Calculated properties

ZrIrAs in P42/mmc by mTASK -> DOS near EF (about ±0.4 eV) 0.514 states/eV per atom
Ir1 La1 Pt3 Rh1 in Imma by HSE06 hybrid DFT -> DOS near EF (about ±0.4 eV) 0.510 states/eV per atom
Al1 Co2 Ga1 Ta8 in P422, (001) plane strained biaxially by -1% by mBEEF -> DOS near EF (about ±0.4 eV) 0.787 states/eV per atom
Ag1 Au3 In3 Sb2 in F222 by r2SCAN-L -> DOS near EF (about ±0.4 eV) 0.331 states/eV per atom
Pb2 Sr1 in P2₁/m by GGA-PBEsol -> DOS near EF (about ±0.4 eV) 0.207 states/eV per atom
ordered Ti₃Te₀.₅S₀.₅ in Amm2, 0% unlike-species pairs, Amm2 ordering by HSE06 hybrid DFT -> DOS near EF (about ±0.4 eV) 0.545 states/eV per atom
Mg12Ag2AlGa in Cmmm, +0.5% biaxial strain in the (001) plane by GGA-PBEsol -> DOS near EF (about ±0.4 eV) 0.383 states/eV per atom, elastic strain energy 0.119 meV/atom, average of the two in-plane principal stresses (tension taken as positive) 0.179 GPa
Eu1 Hg1 in R3̄m by PBEsol+D3(BJ)+U -> DOS near EF (about ±0.4 eV) 0.782 states/eV per atom, spin polarisation near the Fermi level 19.02 %, highest spin moment of any atom 6.803 μ_B
cerium disulfide in P4/nmm by HSE06 hybrid DFT -> DOS near EF (about ±0.4 eV) 0.345 states/eV per atom
KBaMo6S6 in P-6 by r2SCAN+SOC -> DOS near EF (about ±0.4 eV) 0.335 states/eV per atom
Mg2 Rh4 Si3 Sn1 Y2 in P1 by HSE06 hybrid DFT -> DOS near EF (about ±0.4 eV) 0.347 states/eV per atom
Ni1 P3 Si2 in Cm, Imm2-type ordering by DFT-LDA -> DOS near EF (about ±0.4 eV) 0.263 states/eV per atom
Zr2Ta2Se7Te in Pm by DFT-LDA -> DOS near EF (about ±0.4 eV) 0.429 states/eV per atom
NbMoTi2O8 in C222 by GGA-PBEsol -> DOS near EF (about ±0.4 eV) 0.445 states/eV per atom, spin polarisation near the Fermi level 49.34 %, highest spin moment of any atom 1.544 μ_B
As3 Mg2 Ni10 P1 in C2 by HSEsol -> DOS near EF (about ±0.4 eV) 0.371 states/eV per atom
B3 C5 U4 in Pmm2, [100] axis strained uniaxially by +3.6% by r2SCAN meta-GGA -> DOS near EF (about ±0.4 eV) 1.206 states/eV per atom, elastic strain energy 10.24 meV/atom, uniaxial stress σ (positive in tension) 7.244 GPa
Au2 Co1 In1 Pd1 in P3m1, [0001] axis strained uniaxially by -1% by HSE06 hybrid DFT -> DOS near EF (about ±0.4 eV) 0.360 states/eV per atom, highest spin moment of any atom 2.147 μ_B, elastic strain energy 0.906 meV/atom, uniaxial stress σ (positive in tension) -1.614 GPa
Y2AsSb in P3m1 by HSE06 hybrid DFT -> DOS near EF (about ±0.4 eV) 0.114 states/eV per atom
Nb2 Pd12 V1 in I4/m by r2SCAN meta-GGA -> DOS near EF (about ±0.4 eV) 0.808 states/eV per atom
C3 Mo4 W1 in I4/mcm by GGA-PBEsol -> DOS near EF (about ±0.4 eV) 0.548 states/eV per atom
ordered NiS₀.₅Se₀.₅ in I4̄m2 by GGA-PBEsol -> DOS near EF (about ±0.4 eV) 0.713 states/eV per atom, configurational energy (P4̄m2 ordering taken as zero) 16.89 meV/atom
S6 Te2 W3 Zr1 in Imm2, [001] axis strained uniaxially by +1% by optB88-vdW -> DOS near EF (about ±0.4 eV) 0.408 states/eV per atom
Cu3 In4 Ni5 in P3m1, at 4 GPa by DFT-LDA -> DOS near EF (about ±0.4 eV) 0.549 states/eV per atom
Al4 Cu1 O8 Zn1 in F4̄3m, at 2 GPa by mBEEF -> DOS near EF (about ±0.4 eV) 0.223 states/eV per atom, spin polarisation near the Fermi level -97.60 %, highest spin moment of any atom 0.653 μ_B